Calculated properties

According to GGA-PBE, Na2KS3 (sodium potassium sulfide) (space group No. 38) has a d_max from S to its first coordination shell of 2.151 angstrom.